{"compound": "CO(ads) → C(ads) + O(ads) on Ru(0001) covered with 11.8 F atoms nm⁻²", "system": "1.02 nm² surface supercell", "method": "rev-vdW-DF2", "remark": "the barrier may be far too high, as the path may not begin at the reactant's lowest pose", "r(C···O) of the scissile bond in the transition structure [Å]": 1.92, "rigid-slab imaginary frequency at the first-order saddle point, given as a positive number [1/cm]": 416, "net charge on the adsorbate at the saddle point (Bader partitioning) [e]": -0.90, "ZPE(TS) − ZPE(reactant state) [eV]": -0.07}
{"compound": "O elimination from cyclo[C(CH2CH3)CH(O)CHCHCH]* to give (EtCp)* + O* on Rh(100)", "method": "rev-vdW-DF2", "r(C···O) of the scissile bond in the transition structure [Å]": 2.02, "rigid-slab imaginary frequency at the first-order saddle point, given as a positive number [1/cm]": 367, "net charge on the adsorbate at the saddle point (Bader partitioning) [e]": -0.77, "ZPE(TS) − ZPE(reactant state) [eV]": -0.09}
{"compound": "the reaction CO2* → CO* + O* on Mo(321) precovered with 9.0 CO per nm²", "system": "1.11 nm² cell", "method": "rev-vdW-DF2", "remark": "the layer has a lower arrangement that the search missed; the barrier may be far too high, as the path may not begin at the reactant's lowest pose; the layer rearranges into a higher form than its reference, and a lower one may exist; the search may have missed a lower arrangement of the layer", "r(C···O) of the scissile bond in the transition structure [Å]": 1.65, "rigid-slab imaginary frequency at the first-order saddle point, given as a positive number [1/cm]": 353, "net charge on the adsorbate at the saddle point (Bader partitioning) [e]": -1.05, "ZPE(TS) − ZPE(reactant state) [eV]": -0.05}